Simulation summary

At the LDA level, an indium-for-germanium substitution (InGe) (site 2 of 2) in Ge2Bi2Te5 (space group R3m) (1/8 substitution) (remark: doubtful: it includes the strain energy of another functional's geometry) shows an energy of substitution of -0.31 eV.

At the r²SCAN level, a gallium-for-cobalt substitution (GaCo) (6-fold site) in Ti4Co7Ge6 (space group Im-3m) (1/14 substitution) shows an energy of substitution of 3.18 eV.